formula	symmetry	method	result
orthorhombic Pd₅Au₆In	Cmmm	r²SCAN	ε″ (interband, 0.5 eV) 68; ε″ (interband, 0.75 eV) 33; ε″ (interband, 1 eV) 28; ε″ (interband, 1.25 eV) 25; ε″ (interband, 1.5 eV) 19; ε″ (interband, 2 eV) 14
tetragonal TiCoPt₂	P4/mmm	r²SCAN	ε″ (interband, 3 eV) 25; ε″ (interband, 5 eV) 8.4
tetragonal Ga₅Al₄	I4/mmm	r²SCAN	ε″ (interband, 0.5 eV) 269; ε″ (interband, 0.75 eV) 97; ε″ (interband, 1 eV) 69; ε″ (interband, 1.25 eV) 40; ε″ (interband, 1.5 eV) 33; ε″ (interband, 2 eV) 18
Hf6Ga2Al	P-62m	r²SCAN	ε″ (interband, 0.5 eV) 43; ε″ (interband, 0.75 eV) 35; ε″ (interband, 1 eV) 25; ε″ (interband, 1.25 eV) 25; ε″ (interband, 1.5 eV) 25; ε″ (interband, 2 eV) 20
tetragonal Zr₁₀MoBi₅	I422	r²SCAN	ε″ (interband, 3 eV) 13; ε″ (interband, 5 eV) 12
Y4AgTe2Se	P2/m	r²SCAN+rVV10	ε″ (interband, 3 eV) 6.2; ε″ (interband, 5 eV) 7.7
monoclinic AgAu₆Zn₂	C2/m	r²SCAN	ε″ (interband, 3 eV) 7.6; ε″ (interband, 5 eV) 4.3
monoclinic NbW₂Mo₈	C2/m	r²SCAN	ε″ (interband, 3 eV) 23; ε″ (interband, 5 eV) 24
rhombohedral Ba₃Pd₂Ag₇	R3̄m	r²SCAN	ε″ (interband, 0.5 eV) 71; ε″ (interband, 0.75 eV) 47; ε″ (interband, 1 eV) 33; ε″ (interband, 1.25 eV) 23; ε″ (interband, 1.5 eV) 16; ε″ (interband, 2 eV) 11
monoclinic La₃IrC₄	C2/m	r²SCAN	ε″ (interband, 0.5 eV) 47; ε″ (interband, 0.75 eV) 42; ε″ (interband, 1 eV) 39; ε″ (interband, 1.25 eV) 31; ε″ (interband, 1.5 eV) 18; ε″ (interband, 2 eV) 9.0
tetragonal La₂ZrPt₄Ga₃	P4̄m2	r²SCAN	ε″ (interband, 3 eV) 9.9; ε″ (interband, 5 eV) 9.3
orthorhombic BaYbCdSbP	Cmc2₁	r²SCAN+rVV10	ε″ (interband, 0.5 eV) 7.4; ε″ (interband, 0.75 eV) 6.6; ε″ (interband, 1 eV) 4.5; ε″ (interband, 1.25 eV) 2.8; ε″ (interband, 1.5 eV) 3.3; ε″ (interband, 2 eV) 5.2
cubic Co₂GeS₄	Fd3̄m	r²SCAN	ε″ (interband, 0.5 eV) 38; ε″ (interband, 0.75 eV) 19; ε″ (interband, 1 eV) 11; ε″ (interband, 1.25 eV) 9.6; ε″ (interband, 1.5 eV) 9.4; ε″ (interband, 2 eV) 12
ZnSnAs2	R3m	r²SCAN+rVV10	ε″ (interband, 3 eV) 9.3; ε″ (interband, 5 eV) 13
tetragonal LaIr₂SnSb	P4/nmm	r²SCAN	ε″ (interband, 0.5 eV) 32; ε″ (interband, 0.75 eV) 44; ε″ (interband, 1 eV) 30; ε″ (interband, 1.25 eV) 29; ε″ (interband, 1.5 eV) 18; ε″ (interband, 2 eV) 15
cubic ScHfPdPt	F4̄3m	r²SCAN	ε″ (interband, 0.5 eV) 100; ε″ (interband, 0.75 eV) 30; ε″ (interband, 1 eV) 13; ε″ (interband, 1.25 eV) 8.5; ε″ (interband, 1.5 eV) 8.8; ε″ (interband, 2 eV) 6.9
rhombohedral Sc₄Rh₂ZnGa	R3̄m	r²SCAN	ε″ (interband, 3 eV) 11; ε″ (interband, 5 eV) 13
trigonal Sr₂IrZn₆	P3̄m1	r²SCAN	ε″ (interband, 3 eV) 11; ε″ (interband, 5 eV) 3.4
WMoMn2P4	P-6m2	r²SCAN	ε″ (interband, 3 eV) 15; ε″ (interband, 5 eV) 12
orthorhombic BaCu₇Zn₅	Imm2	r²SCAN	ε″ (interband, 3 eV) 8.3; ε″ (interband, 5 eV) 5.1
orthorhombic Pd₅CuAl₆	Cmmm	r²SCAN	ε″ (interband, 3 eV) 11; ε″ (interband, 5 eV) 5.5
tetragonal HfNi₁₅Sn₄	P4/mmm	r²SCAN	ε″ (interband, 3 eV) 11; ε″ (interband, 5 eV) 9.1
CaAg4	I4/m	r²SCAN	ε″ (interband, 3 eV) 3.4; ε″ (interband, 5 eV) 3.8
Y2Ga3Al	Cm	r²SCAN	ε″ (interband, 3 eV) 19; ε″ (interband, 5 eV) 7.2